DFT results

Cd7Pt (Fm-3m, no. 225) was studied in SevenNet-l3i5 (machine-learned potential), where its bulk modulus B equals 76 GPa.

Zn5HgS5Se (P3m1, no. 156) was studied in DFT (r2SCAN), where its calculated VBM–CBM gap equals 1.43 eV.

Sr6CSeCl6 (P4/mmm, no. 123) was studied in WC, where its bulk modulus B equals 38 GPa.

Within DFT (PBEsol), ordered Cd0.8Zn0.2S (I-4m2, no. 119) is found to have a lowest Γ-point phonon frequency excluding acoustic modes (imaginary reported as negative) of 44.40 cm-1, a strong-absorption onset (α = 10 μm⁻¹) of 2.728 eV, a reflectance R at λ = 589 nm of 21.48 %, a real part of the complex refractive index at 589 nm of 2.699, a real part of the complex refractive index at 193 nm of 2.061 and an optical constant k at λ = 193 nm of 1.822.

ordered Mg0.25Zn0.75Se0.5Te0.5 (Cmm2, no. 35) was studied in DFT (PBEsol), where its strong-absorption onset (α = 10 μm⁻¹) equals 2.555 eV, its reflectance R at λ = 589 nm equals 26.12 %, its real part of the complex refractive index at 589 nm equals 3.075, its real part of the complex refractive index at 193 nm equals 1.793 and its optical constant k at λ = 193 nm equals 2.369.

Within rMS-RPBEl, Ni4MnY (F-43m, no. 216) is found to have a DOS within ~0.2 eV of EF of 0.720 states/eV per atom, a degree of spin polarisation around EF of -56.87 % and a maximum atom-resolved spin moment of 4.067 Bohr magnetons.

Within DFT (r2SCAN), Li2SiTeO6 (R3, no. 146) is found to have an elastic modulus C13 of 14.29 GPa, an elastic modulus C33 of 119.0 GPa, an elastic modulus C44 of 14.23 GPa and a VRH Poisson's ratio of 0.298.

InPd2Hf (P4/mmm, no. 123) was studied in OFR2, where its DOS within ~0.2 eV of EF equals 0.570 states/eV per atom.